Calculated properties

## gas-phase ion-pair formation e⁻ + Ti(CH2SiMe3)Cl3 → TiCl3⁻ + CH2SiMe3⁺ (rearranged) + e⁻
r2SCAN-D4//ωB97X-D3(BJ) results
remark: not checked against measurements
thermodynamic threshold (T = 0 K): 7.19 eV

## diamond-cubic Ge (No. 227), substitutional Mg dopant (MgGe)
DFT (r2SCAN) results
unpaired electron count at charge 0: 0.0
unpaired electron count at charge -1: 1
unpaired electron count at charge -2: 0.0
on-site magnetic moment of Mg in the -1 charge state, integrated over the PAW sphere: 0.02 μB

## amorphous Si3N4 with 4.3 NH2 and 4.3 NH per nm², etch step (*N)3Si(NH2) + HF(g) + HF(g) → (*N)2SiF(NH2) + *NH + HF(g) (HF breaking the Si-N back bond, with a second HF as the proton's relay), Si site with initial Si–N bond lengths of 1.73, 1.73, 1.79 and 1.79 Å, cell area 1.16 nm²
rev-vdW-DF2//r2SCAN+rVV10 results
remark: not checked against measurements; its edge-sharing tetrahedra may be unusually reactive; one patch of a glass that a learned potential made; one site of one small amorphous model; the surface is metastable, as it has a lower form
overall reaction energy, separated reactants to separated products: -1.79 eV
final-state energy before desorption, relative to the separated reactants: -2.56 eV
reaction energy of the product desorption step: 0.77 eV

## Mo(110) with adsorbed CF<sub>4</sub>
RPBE//rev-vdW-DF2 results
remark: the same calculation in rev-vdW-DF2 missed its lab check
E<sub>ads</sub> (negative if bound): 0.07 eV
ΔE<sub>form</sub> with HF, CH<sub>4</sub> and H<sub>2</sub> gases as the energy reference: 3.04 eV

## orthorhombic TiAs<sub>2</sub> (No. 58), structure optimized with r2SCAN, axes chosen so that b > a > c
hybrid DFT (HSE06) results
areal ballistic conductance for transport normal to the (111) plane: 0.104 ×10¹⁵ S/m²

## tungstenite (WS<sub>2</sub>) (No. 194), vacancy–H complex (V<sub>S</sub>–H<sub>i</sub>), 2H polytype, at the measured lattice, charge +1, atom: S with 3 W at 2.39 to 2.41 Å, 4.0 Å from the defect
r2SCAN ΔSCF results
remark: such values missed their lab check, which had only other elements
S 2p binding energy shift with respect to the pristine bulk: 0.51 eV
initial-state S 2p binding-energy shift with respect to the pristine crystal: 0.56 eV
core-hole screening component of the sulfur 2p XPS chemical shift vs. the defect-free crystal: -0.05 eV

## orthorhombic Mo<sub>2</sub>C (No. 60), vacancy-assisted W migration, Mo-site substitution plus Mo vacancy, a < c < b cell convention
RPBE on r2SCAN geometries results
remark: the same calculation in r2SCAN missed its lab check
activation energy of diffusion at a fixed vacancy concentration: 2.62 eV

## amorphous indium gallium zinc oxide with an atomic ratio of In:Ga:Zn = 1:3:2, Ga atom (bonded to 4 O; 3.65 Å from the defect) at interstitial H (charge -1; as a hydroxyl; nearest metals Ga at 2.4 Å, Zn at 2.5 Å, Zn at 2.5 Å, Zn at 2.7 Å and Ga at 2.7 Å)
HSE06 on r2SCAN geometries results
remark: such values missed their lab check; a learned potential made the glass; metals trap two of the electrons, and in HSE06 such forms are almost never as stable as charge +1; includes a lasting rearrangement of the glass
⁷¹Ga QCC (C_Q): 13.3 MHz

## interstitial oxygen in amorphous indium gallium oxide (In:Ga = 1:1), peroxide configuration when the defect charge is 0, one O coordinated by two Ga (1.93, 1.94 Å), the other by Ga (1.98 Å) and In (2.15 Å)
DFT (r2SCAN) results
remark: a learned potential made the glass; not checked against measurements, and a related check on crystals missed; a single hole may be bound too weakly; one site in one model; includes a lasting rearrangement of the glass
defect correlation energy U_eff: 0.26 eV

## adsorbed SiH<sub>4</sub> on a bare monoclinic HfO<sub>2</sub> (-111) surface, molecular adsorption, coverage 0.76 nm⁻²
HSE06-D3//r2SCAN+rVV10 results
remark: not checked against measurements; at best metastable, as a reacted form is lower in r2SCAN+rVV10
adsorption energy E<sub>ads</sub> (negative = exothermic): -0.94 eV

## cleavage of CH<sub>2</sub>CNCH<sub>2</sub>* into CH<sub>2</sub>CN* and CH<sub>2</sub>* on IrSi(011) terminated by Si (axis convention b < a < c)
optB88-vdW//rev-vdW-DF2 results
remark: not checked against measurements
reaction energy with each species adsorbed separately: -0.33 eV

## clean NiAl(110), Cl atom (bonded to Al and 2 Ni of the surface) of reacted SnCl4 (split into Cl3Sn (on Al and Ni) and Cl (on Al and Ni)), surface concentration Γ = 1.08 nm⁻²
PBEsol ΔSCF on r2SCAN+rVV10 geometries results
remark: its lab check passed, but had no case like this; other products may be lower
Cl 2p3/2 core-level binding energy relative to E<sub>F</sub> (calibrated against one experimental peak): 198.96 eV

## reaction ZrI<sub>2</sub>(g) → ZrI(g) + I(g)
r2SCAN-D4//ωB97X-D3(BJ) results
remark: not checked against measurements; a ground state's spin is unsure
D_0: 3.80 eV

## gas-phase reaction Al(iPr-amd)I2 → Al(CH3)I2 + CH3CH(CH3)NC(CH3)NCHCH3, iPr-amd: N,N'-diisopropylacetamidinate
transition-state theory on ωB97M-V//PBE0-D3(BJ) with Lindemann falloff results
remark: this method missed its lab check on main-group rates; the saddle lies below the separated products; a bond opens before this saddle, over an unknown barrier
log10 of the upper-bound rate coefficient in s⁻¹ (300 °C, 100 Pa N<sub>2</sub> buffer gas): -11.6

## monoclinic ordered Hf<sub>0.5</sub>Zr<sub>0.5</sub>O<sub>2</sub> (No. 7), Al on the Zr site (AlZr), polar orthorhombic phase, Hf and Zr in alternate (001) planes, charge 0, spin 1/2, about C1 symmetry, nucleus: Al with 6 O at 1.92 to 2.00 Å, part of the defect, 1.97 Å from the atom with the most spin
r2SCAN on HSE06 geometries results
remark: a lower, rearranged state exists
²⁷Al nuclear quadrupole coupling constant (NQCC): 2.94 MHz
atomic spin population (Voronoi partitioning): -0.009 electrons

## gaseous WOCl2, name: dichlorooxotungsten
ωB97M-V without VV10//ωB97X-D3(BJ) results
remark: not checked against measurements; a ground state's spin is unsure
mean static electronic polarizability volume α′: 10.5 Å^3

## aqueous cleavage of the B-O bond of B(OH)2-OPO(OH)2 (a cluster model of borophosphosilicate glass) by water, associative mechanism, in pure water, 3 extra water molecules treated explicitly
DLPNO-CCSD(T)/CBS//B3LYP-D4 plus ωB97M-V/SMD solvation results
remark: this method missed its lab check; in ωB97M-V/SMD it lies below a neighboring minimum, so is no barrier from that side
ΔG(separated reactants → TS2) at 25 °C (H transfer): 9.6 kJ/mol

## InGaZnO<sub>4</sub> (amorphous, low density, 4.75 g/cm³), O atom (bonded to 2 In and 1 Zn; 3.50 Å from the defect) at an O vacancy (charge +2; the missing O was bonded to 1 In, 1 Ga and 1 Zn; nearest metals Zn at 1.7 Å, In at 2.3 Å, Ga at 2.3 Å, Ga at 3.3 Å and Zn at 3.5 Å)
HSE06 on r2SCAN geometries results
remark: such values missed their lab check; a learned potential made the glass
nuclear quadrupole coupling constant C_Q of ¹⁷O: -5.77 MHz

## reaction Co(CH3CH(CH2)CH3)Cl* → Co(CH3C(CH2)CH3)Cl* + H* on Al/Co-terminated CoAl(110)
harmonic transition-state theory on optB88-vdW//rev-vdW-DF2 results
remark: the same calculation in rev-vdW-DF2 missed its lab check on barriers; the barrier may be too low, as DFT didn't follow the whole path; the saddle is mainly another motion than the bond's breaking
log10 of the reverse rate constant in s⁻¹ at 300 °C, per site at unit coverages: 3.2

## Ti solute at the Σ5(210)[001] STGB in fcc Cu, one Cu atom replaced by solute per 0.86 nm² of GB, 1.7 Å from the boundary plane
DFT (r2SCAN) results
remark: this method missed its lab check
segregation energy from substitutional solution in bulk copper (negative when the solute is bound): -0.39 eV

## gaseous MnF2⁻, quintet, anion of: manganese difluoride
PBE0-D3(BJ)//ωB97X-D3(BJ) results
electronic energy of the S = 3 state relative to the S = 2 state: 0.31 eV

## NH<sub>2</sub>⁻ formation via Si atom loss upon electron attachment to gas-phase Si(NH<sub>2</sub>)
PBE0-D3(BJ)//ωB97X-D3(BJ) results
remark: not checked against measurements
thermodynamic threshold (T = 0 K): 3.80 eV

## V_O with added S near the a-SiO<sub>2</sub>/a-InGaZnO<sub>4</sub> interface, depth in a-InGaZnO<sub>4</sub> = 0.8 Å, relative to interface 1
hybrid DFT (HSE06) results
remark: one site in one model
integrated spin density in charge state +1: 1 μB
minimum bond length at the S atom (S–Si bond), charge state +1: 2.178 Å
IAO charge of the S atom, charge state +1: -0.11 e
Hirshfeld spin on the main spin-bearing atom, S, q = +1: 0.63 μB

## substitutional C on the Ni site 0.7 Å below the Ni-terminated δ-Ni<sub>2</sub>Si(100) surface, lattice parameters b < a < c, C moves off the lattice site on relaxation
rev-vdW-DF2 results
remark: this method missed its lab check on pure metals
energy of segregation from the corresponding site 3.8 Å deep to this site (negative if favorable): -0.26 eV

## TiCl<sub>4</sub> on the bare (110) surface of rutile GeO<sub>2</sub>, molecular adsorption, coverage 0.93 nm⁻²
rev-vdW-DF2//r2SCAN+rVV10 results
remark: not checked against measurements; partly dissociated, with a bond stretched by over 18%; depends on the slab's thickness; at best metastable, as a reacted form is lower in r2SCAN+rVV10
adsorption energy E<sub>ads</sub> (negative = exothermic): -1.06 eV

## Hf<sub>0.5</sub>Zr<sub>0.5</sub>O<sub>2</sub> on SiO<sub>2</sub>/Si(001), O atom (bonded to 2 Si at 1.60 to 1.64 Å with an angle of 140°; 3.5 Å from the defect's centre; 0.8 Å into the amorphous SiO2 from the Si/SiO2 interface at the channel's lower face) at a Si dangling bond (backed by three Si) (charge 0; spin moment 1 μB; 0.7 Å into the Si from the Si/SiO2 interface at the channel's lower face) in a stack
HSE06 ΔSCF results
remark: atoms' shifts narrowly missed their lab check; one small model of the interface; the mean of any spin-split line
E<sub>B</sub>(O 1s, with defect) − E<sub>B</sub>(O 1s, same atom without defect): -0.04 eV

## vapor-phase abstraction reaction of IrH(CO)<sub>4</sub> with hydrogen atoms producing Ir(CO)<sub>4</sub> and H<sub>2</sub>
ωB97M-V//ωB97X-D3(BJ) results
Eckart tunneling correction factor for the highest transition state at 100 °C: 1.2
Eckart tunneling correction factor for the highest transition state at 200 °C: 1.1
Eckart tunneling correction factor for the highest transition state at 300 °C: 1.1
Eckart tunneling correction factor for the highest transition state at 400 °C: 1

## aqueous cleavage of the Si-O bond of Si(OH)2-O in the ring Si(OH)2O(Si(OH)2O)2 (a cluster model of strained SiO2) by HF2⁻, 3 additional explicit H₂O, etchant at 1 mol L⁻¹, associative reaction path
r2SCAN-D4/SMD//B3LYP-D4 results
remark: this method missed its lab check; the change with temperature is unreliable
log10(k<sub>Eyring</sub>/s⁻¹) per bond at 80 °C with 1 mol/L etchant: 5.7

## B-doped Σ5 (310)[001] symmetric tilt grain boundary in fcc Rh, 1.09 solutes per nm² of boundary
RPBE results
remark: the same calculation in r2SCAN missed its lab check
E<sub>seg</sub> at the most stable site (reference: most stable site in bulk Rh, negative = bound): -0.92 eV

## wurtzite ZnO with Li on 8.33% of the cation sites and compensating vacancies on 4.17% of the O sites, stress-free, one quasi-random Zn44Li4O46 cell
DFT (LDA) results
remark: not checked against measurements
thickness-extensional coupling factor squared, k_t²: 8.9 %

## one added water molecule (whole or as two hydroxyls) in amorphous In-Ga oxide (In:Ga = 3:1), at a site beside a void where it rests at charge 0 as two hydroxyls, with O bonded to Ga at 1.94 Å, In at 2.18 Å, and O bonded to In at 2.21 Å, In at 2.23 Å, Fermi level at the conduction band minimum, against water vapour
DFT (r2SCAN) results
remark: a learned potential made the glass; not checked against measurements, and a related check on crystals missed; without dispersion; one site in one model
charged-state formation energy (q = 0): -1.27 eV

## Gd-substituted polar orthorhombic Hf<sub>0.5</sub>Zr<sub>0.5</sub>O<sub>2</sub> with Gd on 6.25% of cation sites and 1.56% of the O sites vacant to compensate it, (111) thin film under +3% epitaxial strain, equal biaxial, one Hf<sub>15</sub>Zr<sub>15</sub>Gd<sub>2</sub>O<sub>63</sub> SQS supercell, single-domain, Cartesian 1 along the longest lattice vector of the polar cell, 3 along +P with fluorite as the zero of polarization
DFT (r2SCAN) results
remark: not checked against measurements; the polar phase is strongly distorted
d<sub>33</sub>,f along the film normal: 2.29 pm/V